First-principles data

tetragonal Al4Pt3PdSr2 (No. 115) by r²SCAN → interband part of Im ε(ω) at a photon energy of 3 eV 4.7, interband part of Im ε(ω) at a photon energy of 5 eV 4.7
C24H30S2Se4 (P-1) by r2SCAN+rVV10 shifted to the HSE06 gap → long-wavelength refractive index 2.07, ion-clamped dielectric constant 4.27, real refractive index (589 nm) 2.66, birefringence in the long-wavelength limit 0.797, Δn(589 nm) 2.042, photon energy hν at the 1 per micron onset of direct absorption 2.15 eV
monoclinic Zn2RuLa (No. 11) by r²SCAN → lanthanum electric field gradient (V_zz) 12.5 ×10²¹ V/m², asymmetry parameter of the electric field gradient at La 0.34, size of the La NMR quadrupolar coupling C_Q 62.3 MHz, position of the highest-frequency peak in the lanthanum NQR spectrum 13.2 MHz, ruthenium electric field gradient (V_zz) 13.9 ×10²¹ V/m², asymmetry parameter of the electric field gradient at Ru 0.20
hexagonal Cu6RhLi (No. 187) by r²SCAN → calculated VBM–CBM gap 0.00 eV
tetragonal SnPt5Si (No. 123) by r²SCAN → interband part of Im ε(ω) at a photon energy of 3 eV 17, interband part of Im ε(ω) at a photon energy of 5 eV 7.2
monoclinic AgRbI4 (No. 12) by r2SCAN+rVV10 → volume per atom 42.5 A^3/atom
monoclinic SrNa4Ge2Se6 (No. 5) by r2SCAN+rVV10 → energy above the hull (EAH) 0.0 meV/atom, E_coh per atom 3.56 eV/atom, ρ_calc 3.99 g/cc
Li4SBr2 (P4122) by r²SCAN → ΔE_f -1.59 eV/atom
tetragonal Ni4Y2GeSi3 (No. 115) by r²SCAN → plasma frequency ω_p 4.92 eV, root mean square (RMS) electron velocity on the Fermi surface 5.27 ×10⁵ m/s, ρ_0 × λ 11.1 ×10⁻¹⁶ Ω m², ω_p,min 3.92 eV, maximum plasma energy ħω_p 5.35 eV, ρ × λ (best axis) 9.32 ×10⁻¹⁶ Ω m²
tetragonal Ir9W2Ti (No. 123) by r²SCAN → per-atom electron population of the occupied Ti(3d) states 2.8, DOS-weighted average of E − E_F over occupied Ti 3d states -3.05 eV, per-atom electron population of the occupied W(5d) states 4.8, DOS-weighted average of E − E_F over occupied W 5d states -4.31 eV, per-atom electron population of the occupied Ir(5d) states 7.9, DOS-weighted average of E − E_F over occupied Ir 5d states -3.95 eV
BaSrCaBr6 (P-31c) by HSE → calculated VBM–CBM gap 5.82 eV
Sr2PtCuIn4 (Amm2) by r²SCAN → Bader partial charge averaged over Sr sites 1.36 e, Bader partial charge averaged over Pt sites -1.47 e, Bader partial charge averaged over Cu sites -0.67 e, Bader partial charge averaged over In sites -0.14 e
orthorhombic Li3Rb2F5 (No. 72) by r²SCAN → average Bader volume of Rb 25.5 Å³, average Bader volume of Li 3.1 Å³, average Bader volume of F 18.0 Å³
monoclinic InAg2Sr2 (No. 12) by r²SCAN → calculated VBM–CBM gap 0.00 eV
monoclinic GaIn2BiS6 (No. 11) by r2SCAN+rVV10 → Bader partial charge averaged over Bi sites 1.36 e, Bader partial charge averaged over In sites 1.45 e, Bader partial charge averaged over Ga sites 1.32 e, Bader partial charge averaged over S sites -0.93 e
tetragonal Ga4RuNi3 (No. 123) by r²SCAN → Bader partial charge averaged over Ni sites -0.32 e, Bader partial charge averaged over Ru sites -0.66 e, Bader partial charge averaged over Ga sites 0.40 e